| Compound | Space group | System | Functional | Remark | log₁₀(N_vac/N_host) for a trapped O fraction of 0.5 at T = 100 °C | log₁₀(N_vac/N_host) for a trapped O fraction of 0.5 at T = 400 °C | log₁₀(N_vac/N_host) for a trapped O fraction of 0.5 at T = 800 °C |
|---|---|---|---|---|---|---|---|
| NiSi | Pnma, no. 62 | V_Si–O complex | r2SCAN | not checked against measurements | -15.1 | -8.4 | -5.3 |
| AlV2C | P63/mmc, no. 194 | oxygen trapped by the vanadium vacancy | RPBE on rescaled r2SCAN geometries | not checked against measurements | -7.0 | -4.1 | -2.8 |
| VC | Fm-3m, no. 225 | V_C–O complex | r2SCAN | not checked against measurements; run without spin, though r2SCAN would give the crystal moments | -40.9 | -22.4 | -13.8 |